Calculated properties

We ran r²SCAN on a neutral nitrogen interstitial defect (N<sub>i</sub>) in monoclinic Pt<sub>3</sub>PdSi<sub>4</sub> (Pm) (32-atom cell) and found that its density of states within about 0.4 eV of the Fermi level is 0.209 states/eV per atom.
We ran GGA-PBE on Ti5Ge3 (P63/mcm) and found that its density of states within about 0.4 eV of the Fermi level is 0.720 states/eV per atom.
When a neutral H interstitial in Ti2SeS (Imm2) (32-atom cell) is calculated with GGA-PBE, the density of states within about 0.4 eV of the Fermi level is 0.369 states/eV per atom.
When tetragonal Mg<sub>2</sub>SnCdSe<sub>4</sub> (P4/mmm) is calculated with r2SCAN+D3(BJ), the density of states within about 0.4 eV of the Fermi level is 0.077 states/eV per atom.
We ran WC on sulfur substituting for nitrogen (S<sub>N</sub>) (site 3 of 4) in tetragonal HfTi<sub>6</sub>N<sub>7</sub> (I4/mmm) (14.3% S) and found that its density of states within about 0.4 eV of the Fermi level is 0.387 states/eV per atom.
When tetragonal NiPt<sub>7</sub> (P4/mmm) (far pair) is calculated with TPSS, the density of states within about 0.4 eV of the Fermi level is 1.456 states/eV per atom, the spin polarisation near the Fermi level is -20.09 %, the net spin moment of the cell is 5.162 μB and the largest spin moment on one atom is 0.901 μB.
When orthorhombic PdNiGe (Pmn2<sub>1</sub>) is calculated with GGA-PBEsol, the density of states within about 0.4 eV of the Fermi level is 0.394 states/eV per atom.
We ran GFN1-xTB (tight binding) on trigonal ordered NbS<sub>0.5</sub>Se<sub>1.5</sub> (P3m1) and found that its density of states within about 0.4 eV of the Fermi level is 1.063 states/eV per atom.
When oxygen substituting for nitrogen (O<sub>N</sub>) in rhombohedral VWCN (R3m) (25% O) is calculated with r2SCAN+rVV10, the density of states within about 0.4 eV of the Fermi level is 0.492 states/eV per atom.
We ran r²SCAN on hexagonal WVSe<sub>2</sub>Te<sub>2</sub> (P-6m2) and found that its density of states within about 0.4 eV of the Fermi level is 0.157 states/eV per atom, its spin polarisation near the Fermi level is -18.41 % and its largest spin moment on one atom is 1.199 μB.
We ran GGA-PBE on In3AlSb3As (Pmmm) and found that its density of states within about 0.4 eV of the Fermi level is 0.507 states/eV per atom.
When the neutral germanium vacancy (V<sub>Ge</sub>) in tetragonal Si<sub>2</sub>CGe (P-4m2) (32-atom cell) is calculated with SCAN, the density of states within about 0.4 eV of the Fermi level is 0.149 states/eV per atom.